Hg3Ga2Te5Cl2 (#38) was studied in r2SCAN with spin-orbit coupling, where its CBM Rashba splitting parameter calculated with r²SCAN equals 1.30 eV Å, its single-axis share of the spin texture at the conduction band minimum in r²SCAN equals 93 %, its overall proportion of CBM spin polarization along one axis from r2SCAN equals 93 % and its valence-band-edge valley splitting calculated with r²SCAN equals 0.000 meV.

tetragonal lead(II) tellurite was studied in r2SCAN with spin-orbit coupling, where its CBM Rashba splitting parameter calculated with r²SCAN equals 0.66 eV Å, its single-axis share of the spin texture at the conduction band minimum in r²SCAN equals 43 %, its overall proportion of CBM spin polarization along one axis from r2SCAN equals 41 % and its valence-band-edge valley splitting calculated with r²SCAN equals 0.000 meV.

Within r2SCAN with spin-orbit coupling, LiBTe2 (#122) is found to have a CBM Rashba splitting parameter calculated with r²SCAN of 0.01 eV Å and a valence-band-edge valley splitting calculated with r²SCAN of 0.000 meV.

Within r2SCAN with spin-orbit coupling, Ca2HgAsP (Cmc21) is found to have a CBM Rashba splitting parameter calculated with r²SCAN of 0.17 eV Å, a single-axis share of the spin texture at the conduction band minimum in r²SCAN of 77 %, an overall proportion of CBM spin polarization along one axis from r2SCAN of 77 % and a valence-band-edge valley splitting calculated with r²SCAN of 0.000 meV.

Within r2SCAN with spin-orbit coupling, Pb2IBr2Cl (#26) is found to have a CBM Rashba splitting parameter calculated with r²SCAN of 0.49 eV Å, a single-axis share of the spin texture at the conduction band minimum in r²SCAN of 77 %, an overall proportion of CBM spin polarization along one axis from r2SCAN of 77 % and a valence-band-edge valley splitting calculated with r²SCAN of 0.000 meV.

Hg3Ga2Te5Br2 (#38) was studied in r2SCAN with spin-orbit coupling, where its CBM Rashba splitting parameter calculated with r²SCAN equals 1.34 eV Å, its single-axis share of the spin texture at the conduction band minimum in r²SCAN equals 95 %, its overall proportion of CBM spin polarization along one axis from r2SCAN equals 95 % and its valence-band-edge valley splitting calculated with r²SCAN equals 0.000 meV.

magnesium cadmium molybdenum oxide (MgCd2MoO6) (#146) was studied in r2SCAN with spin-orbit coupling, where its CBM Rashba splitting parameter calculated with r²SCAN equals 0.07 eV Å, its single-axis share of the spin texture at the conduction band minimum in r²SCAN equals 87 %, its overall proportion of CBM spin polarization along one axis from r2SCAN equals 36 % and its valence-band-edge valley splitting calculated with r²SCAN equals 0.000 meV.

Within r2SCAN with spin-orbit coupling, AgNO3·H2O (#5) is found to have a CBM Rashba splitting parameter calculated with r²SCAN of 0.00 eV Å and a valence-band-edge valley splitting calculated with r²SCAN of 0.000 meV.

Within r2SCAN with spin-orbit coupling, Cs3Tl(TeO3)2 (Cm) is found to have a CBM Rashba splitting parameter calculated with r²SCAN of 0.52 eV Å, a single-axis share of the spin texture at the conduction band minimum in r²SCAN of 99 %, an overall proportion of CBM spin polarization along one axis from r2SCAN of 95 % and a valence-band-edge valley splitting calculated with r²SCAN of 0.000 meV.

ZrPo3Cl6 (#3) was studied in r2SCAN with spin-orbit coupling, where its CBM Rashba splitting parameter calculated with r²SCAN equals 1.28 eV Å, its single-axis share of the spin texture at the conduction band minimum in r²SCAN equals 99 %, its overall proportion of CBM spin polarization along one axis from r2SCAN equals 95 % and its valence-band-edge valley splitting calculated with r²SCAN equals 0.000 meV.

CdBeGeSe4 (#82) was studied in r2SCAN with spin-orbit coupling, where its CBM Rashba splitting parameter calculated with r²SCAN equals 0.02 eV Å and its valence-band-edge valley splitting calculated with r²SCAN equals 0.000 meV.

Within r2SCAN with spin-orbit coupling, RbAl3Te5 (Cm) is found to have a CBM Rashba splitting parameter calculated with r²SCAN of 0.24 eV Å, a single-axis share of the spin texture at the conduction band minimum in r²SCAN of 73 %, an overall proportion of CBM spin polarization along one axis from r2SCAN of 73 % and a valence-band-edge valley splitting calculated with r²SCAN of 0.000 meV.

thallous fluoride (#44) was studied in r2SCAN with spin-orbit coupling, where its CBM Rashba splitting parameter calculated with r²SCAN equals 0.03 eV Å and its valence-band-edge valley splitting calculated with r²SCAN equals 0.000 meV.

Within r2SCAN with spin-orbit coupling, TlBiS2 (R3m) is found to have a CBM Rashba splitting parameter calculated with r²SCAN of 1.34 eV Å, a single-axis share of the spin texture at the conduction band minimum in r²SCAN of 50 %, an overall proportion of CBM spin polarization along one axis from r2SCAN of 50 % and a valence-band-edge valley splitting calculated with r²SCAN of 0.000 meV.

barium lead oxide (Ba2PbO3) (#3) was studied in r2SCAN with spin-orbit coupling, where its CBM Rashba splitting parameter calculated with r²SCAN equals 1.03 eV Å, its single-axis share of the spin texture at the conduction band minimum in r²SCAN equals 99 %, its overall proportion of CBM spin polarization along one axis from r2SCAN equals 99 % and its valence-band-edge valley splitting calculated with r²SCAN equals 0.000 meV.